First-principles data

hexagonal BaGeTeO₆ (space group P6̄c2, no. 188) by vdW-DF2 → electron effective mass m* 0.48 mₑ
monoclinic HfSnPt₂Se₈ (space group P2/m, no. 10) by r2SCAN+D3(BJ) → electron effective mass m* 0.36 mₑ
Cs2K2OBr2 (space group I4/mmm) by r2SCAN meta-GGA → electron effective mass m* 0.40 mₑ
ScCd2BiO6 (space group R3) by r2SCAN+D3(BJ)-ATM → electron effective mass m* 0.29 mₑ
orthorhombic Ga₅NP₄ (space group Imm2, no. 44) by DFT (PBEsol) (remark: doubtful: the gap is so narrow that the bands may be inverted) → electron effective mass m* 0.09 mₑ
hexagonal K₂Be₂PAs (space group P6̄m2, no. 187) by DFT (PBEsol) → electron effective mass m* 0.42 mₑ
orthorhombic CaGa₂Se₂Te₂ (space group Cccm, no. 66) by HSE06 hybrid DFT → electron effective mass m* 0.33 mₑ
monoclinic Na₂LiO₃ (space group Cm, no. 8) by r2SCAN+D3(BJ) → electron effective mass m* 0.70 mₑ
orthorhombic CdZn₄SeTe₄ (space group Imm2, no. 44) by r2SCAN meta-GGA → electron effective mass m* 0.11 mₑ
CuC2N3 (space group Cmcm) by r2SCAN+D3(BJ) → electron effective mass m* 0.37 mₑ
tetragonal Ba₂GaO₃Br (space group P4/nmm, no. 129) by PBEsol+D3(BJ) → electron effective mass m* 0.34 mₑ
trigonal Be₄Zn₄S₅Se₃ (space group P3m1, no. 156) by DFT-LDA → electron effective mass m* 0.25 mₑ
hexagonal SrCdOTe (space group P6₃mc, no. 186) by r2SCAN+D3(BJ)-ATM → electron effective mass m* 0.22 mₑ
tetragonal K₂PtF₄ (space group P4/mmm, no. 123) by DFT (PBEsol) (remark: doubtful) → electron effective mass m* 2.08 mₑ
orthorhombic CsRbTe₂ (space group Pmc2₁, no. 26) by SCAN+rVV10 → electron effective mass m* 0.99 mₑ
tetragonal AgGa₂AsTe₂ (space group I4̄m2, no. 119) by r2SCAN meta-GGA (remark: doubtful: the gap is so narrow that the bands may be inverted) → electron effective mass m* 0.04 mₑ
orthorhombic MgZn₃Se₃Te (space group Amm2, no. 38) by r2SCAN meta-GGA → electron effective mass m* 0.15 mₑ
tetragonal ZrPbO₄ (space group I4₁md, no. 109) by r2SCAN meta-GGA → electron effective mass m* 0.29 mₑ
tetragonal GaAl₆Sb₇ (space group I4̄m2, no. 119) by r2SCAN meta-GGA → electron effective mass m* 0.21 mₑ
KNa3O2 (space group P-4m2) by HLE16 → electron effective mass m* 0.52 mₑ
trigonal HgZn₅S₃Se₃ (space group P3m1, no. 156) by BEEF-vdW → electron effective mass m* 0.10 mₑ
Al3BSbAs3 (space group Amm2) by DFT (PBEsol) (remark: doubtful) → electron effective mass m* 0.19 mₑ
monoclinic Al₂B₂AsP₃ (space group Pm, no. 6) by AM05 (remark: doubtful) → electron effective mass m* 0.54 mₑ
tetragonal InGa₄P₅ (space group I4̄, no. 82) by r2SCAN+rVV10 (remark: doubtful) → electron effective mass m* 0.33 mₑ
Cd2Mg2SeS3 (space group C2) by GLLB-SC → electron effective mass m* 0.25 mₑ
Gd2In2Se5S (space group Cm) by HSE06+D3(BJ) → electron effective mass m* 0.18 mₑ
rhombohedral H₄SnNBr₃ (space group R3, no. 146) by r2SCAN meta-GGA → electron effective mass m* 0.60 mₑ
BaGa2SeSTe2 (space group Ama2) by DFT (PBEsol) → electron effective mass m* 0.35 mₑ
hexagonal LuInS₂ (space group P6₃/mmc, no. 194) by r2SCAN meta-GGA → electron effective mass m* 0.37 mₑ
rhombohedral GaAl₅N₅P (space group R3, no. 146) by r2SCAN meta-GGA → electron effective mass m* 0.27 mₑ
rhombohedral GaAl₂B₂As₅ (space group R3m, no. 160) by r2SCAN meta-GGA → electron effective mass m* 0.23 mₑ
monoclinic SnGeSi₂O₈ (space group C2/m, no. 12) by r2SCAN meta-GGA → electron effective mass m* 0.33 mₑ